First-principles data

HSE12 run on orthorhombic Pt2Pd2Hg [#71] finished: density of states within about 0.2 eV of the Fermi level = 0.457 states/eV per atom
DFT (r2SCAN) run on TaTi3C4 [Pm-3m] finished: density of states within about 0.2 eV of the Fermi level = 0.208 states/eV per atom
DFT (r2SCAN) run on C15 ZrCr2 [#227] finished: density of states within about 0.2 eV of the Fermi level = 0.624 states/eV per atom
HSE06+D3(BJ) run on rhombohedral vanadium(IV) sulfide [#166], +1.6% biaxial strain in the (0001) plane, other dimensions held finished: density of states within about 0.2 eV of the Fermi level = 0.044 states/eV per atom, spin polarisation near the Fermi level = -99.94 %, largest spin moment on one atom = 1.096 μB, energy relative to the unstrained cell = 11.26 meV/atom, mean in-plane stress, positive in tension = -4.333 GPa
AM05 run on Sc2HfTaO [P4/mmm] finished: density of states within about 0.2 eV of the Fermi level = 0.843 states/eV per atom
rVV10 run on trigonal NbSnS2Se2 [#164], +1.2% biaxial strain in the (0001) plane finished: density of states within about 0.2 eV of the Fermi level = 0.431 states/eV per atom, energy relative to the unstrained cell = 2.838 meV/atom, mean in-plane stress, positive in tension = 1.601 GPa
optB88-vdW run on tetragonal Sr2FeO2F2 [#139] finished: density of states within about 0.2 eV of the Fermi level = 0.348 states/eV per atom, spin polarisation near the Fermi level = -76.79 %, largest spin moment on one atom = 2.905 μB
hybrid DFT (HSE06) run on cubic MgY3N [#221], +3% biaxial strain in the (001) plane (remark: doubtful: the average over energy may be far from the value at the Fermi level itself, and can even change the other way) finished: density of states within about 0.2 eV of the Fermi level = 0.494 states/eV per atom
r2SCAN+SOC run on WP2 [C2/m] finished: density of states within about 0.2 eV of the Fermi level = 0.265 states/eV per atom
SCAN+rVV10 run on tetragonal Hf2Ni [#140] finished: density of states within about 0.2 eV of the Fermi level = 0.876 states/eV per atom
DFT (LDA) run on tetragonal WTi3C4 [#139] finished: density of states within about 0.2 eV of the Fermi level = 0.286 states/eV per atom
DFT (r2SCAN) run on TiMo2VSi4 [Pmm2] finished: density of states within about 0.2 eV of the Fermi level = 0.520 states/eV per atom
DFT (r2SCAN) run on rhombohedral Er2BiTe [#166] finished: density of states within about 0.2 eV of the Fermi level = 1.656 states/eV per atom, mean Fermi velocity = 1.038 10⁵ m/s, spin polarisation near the Fermi level = -88.88 %, largest spin moment on one atom = 2.617 μB
DFT (LDA) run on CrB-type niobium monoboride, +1.6% biaxial strain in the (001) plane finished: density of states within about 0.2 eV of the Fermi level = 0.257 states/eV per atom, mean Fermi velocity = 5.688 10⁵ m/s
PBEsol+D3(BJ) run on Ga3AsBi2 [I-4m2] finished: density of states within about 0.2 eV of the Fermi level = 0.081 states/eV per atom
DFT (LDA) run on FeN4 [P-1] finished: density of states within about 0.2 eV of the Fermi level = 0.359 states/eV per atom, spin polarisation near the Fermi level = -40.78 %, largest spin moment on one atom = 0.133 μB
DFT (LDA) run on tetragonal Cu4MnSe4 [#121] finished: density of states within about 0.2 eV of the Fermi level = 0.373 states/eV per atom, spin polarisation near the Fermi level = 91.11 %, largest spin moment on one atom = 3.169 μB
vdW-DF3-opt1 run on tetragonal Zn2YSnN [#123] finished: density of states within about 0.2 eV of the Fermi level = 0.161 states/eV per atom
LDA (VWN) run on Cu3Te2 [R32] finished: density of states within about 0.2 eV of the Fermi level = 0.650 states/eV per atom
DFT (r2SCAN) run on tetragonal HfTa2Ru3 [#123] finished: density of states within about 0.2 eV of the Fermi level = 1.035 states/eV per atom, Drude plasma energy (mean over directions) = 4.744 eV, Drude plasma energy (in the basal plane) = 5.255 eV, Drude plasma energy (along c) = 3.506 eV, resistivity times mean free path, ρλ (mean over directions) = 9.140 10⁻¹⁶ Ω m², resistivity times mean free path, ρλ (in the basal plane) = 7.408 10⁻¹⁶ Ω m²
DFT (PBEsol) run on tetragonal CoAl3 [#123], on the lattice of TiAl3 finished: density of states within about 0.2 eV of the Fermi level = 0.491 states/eV per atom, mean Fermi velocity = 5.861 10⁵ m/s, Drude plasma energy (mean over directions) = 6.656 eV, Drude plasma energy (in the basal plane) = 6.822 eV, Drude plasma energy (along c) = 6.312 eV, resistivity times mean free path, ρλ (mean over directions) = 9.596 10⁻¹⁶ Ω m²
DFT (PBEsol) run on hexagonal VFeSb [#194], +1.5% uniaxial strain along [1-100] finished: density of states within about 0.2 eV of the Fermi level = 1.388 states/eV per atom, energy relative to the unstrained cell = 1.667 meV/atom, uniaxial stress, positive in tension = 2.369 GPa
BLYP run on ZnPt2In [Pmm2], on the lattice of MgPt2In finished: density of states within about 0.2 eV of the Fermi level = 0.317 states/eV per atom, mean Fermi velocity = 9.772 10⁵ m/s
WC run on rhombohedral B4AlN2As3 [#160] finished: density of states within about 0.2 eV of the Fermi level = 0.059 states/eV per atom
HISS run on tetragonal V5Cr [#123] finished: density of states within about 0.2 eV of the Fermi level = 0.987 states/eV per atom
DFT (r2SCAN) run on tetragonal AlLaZnIn2 [#119] finished: density of states within about 0.2 eV of the Fermi level = 0.302 states/eV per atom, Drude plasma energy (mean over directions) = 3.445 eV, Drude plasma energy (in the basal plane) = 3.741 eV, Drude plasma energy (along c) = 2.759 eV, resistivity times mean free path, ρλ (mean over directions) = 28.36 10⁻¹⁶ Ω m², resistivity times mean free path, ρλ (in the basal plane) = 25.52 10⁻¹⁶ Ω m²
hybrid DFT (HSE06) run on tetragonal Ti3RePt2 [#123] finished: density of states within about 0.2 eV of the Fermi level = 0.616 states/eV per atom, shear modulus (Hill average) = 75.65 GPa, Young's modulus (Hill average) = 204.1 GPa, elastic constant C11 = 306.0 GPa, elastic constant C12 = 225.3 GPa, elastic constant C13 = 147.2 GPa
hybrid DFT (HSE06) run on rhombohedral HfCoNiSi3 [#160], at 6 GPa finished: density of states within about 0.2 eV of the Fermi level = 0.255 states/eV per atom
DFT (PBEsol) run on YC2 [C2/m] finished: density of states within about 0.2 eV of the Fermi level = 0.116 states/eV per atom, Drude plasma energy (mean over directions) = 3.063 eV, resistivity times mean free path, ρλ (mean over directions) = 36.04 10⁻¹⁶ Ω m²
DFT (LDA) run on Heusler FeCo2Sn [#225] finished: density of states within about 0.2 eV of the Fermi level = 1.626 states/eV per atom, mean Fermi velocity = 1.719 10⁵ m/s, spin polarisation near the Fermi level = -74.29 %, largest spin moment on one atom = 2.618 μB
DFT (r2SCAN) run on hexagonal YIr3B2 [#191] finished: density of states within about 0.2 eV of the Fermi level = 0.294 states/eV per atom, Drude plasma energy (mean over directions) = 4.371 eV, Drude plasma energy (in the basal plane) = 3.423 eV, Drude plasma energy (along c) = 5.821 eV, resistivity times mean free path, ρλ (mean over directions) = 15.76 10⁻¹⁶ Ω m², resistivity times mean free path, ρλ (in the basal plane) = 23.89 10⁻¹⁶ Ω m²
DFT (PBEsol) run on triclinic zinc monoantimonide [#2] finished: density of states within about 0.2 eV of the Fermi level = 0.087 states/eV per atom